Computed values

Formula & Symmetry & Functional & Remark & Mixing enthalpy with respect to I-42d MgGeP$_{2}$ and I-42d MgGeAs$_{2}$ [meV/atom] \\
\hline
Mg$_{2}$Ge$_{2}$As$_{3}$P & #5 & PBE+D3(BJ) & doubtful: it includes the strain energy of another functional's geometry & 1.794 \\